First-principles data

r²SCAN predicts that BaSc2Zr3C5 [C2/m] has a cell volume per atom of 18.7 Å³/atom.

r²SCAN+rVV10 predicts that the (0001) surface of GeSi3 [P-3m1] has a γ_surf of 1.32 J/m2.

r²SCAN gives monoclinic FeCo4Al(11-2) [C2/m, #12] a workfunction of 4.78 eV.

r²SCAN predicts that monoclinic RbAgMgSnO4(22-1) [P2_1/c, #14] has a γ_surf of 0.67 J/m2.

r²SCAN+U predicts that cubic Mg3VO4 [Pm-3m, #221] has a largest site-resolved magnetic moment of 2.19 μB, a net magnetization of 0.00 T and a FM stabilisation energy against the most favourable competing order of -107 meV per magnetic atom.

HSE gives orthorhombic HfB4O8 [Pnma, #62] a theoretical direct band gap of 5.84 eV, a density of 5.45 g/cm³ and an energy relative to competing phases of 35 meV/atom.

r²SCAN+rVV10 predicts that tetragonal Na4W11Si18(001) [P4/nmm, #129] has a γ_surf of 0.28 J/m2.

r²SCAN+rVV10 predicts that a neutral vacant N site (Va_{N}) in orthorhombic CaBiN [Pccm, #49] (N-rich) has a defect formation enthalpy ΔH_f of 0.73 eV.